compound & symmetry & functional & result \\
\hline
TiCrLi2O4 & Pnma, #62 & r2SCAN+U & hole mass (along c) 3.0 m_e; hole mass (along b) 5.6 m_e; hole mass (along a) 7.5 m_e \\
ZnNi2La2 & Cmmm, #65 & DFT-r2SCAN & electrons per atom (filled shells, La 5d) 2.5; band centre from the Fermi level (filled shells, La 5d) -2.08 eV; electrons per atom (filled shells, La 4f) 0.2; band centre from the Fermi level (filled shells, La 4f) -1.48 eV; electrons per atom (filled shells, Ni 3d) 8.9; band centre from the Fermi level (filled shells, Ni 3d) -1.79 eV \\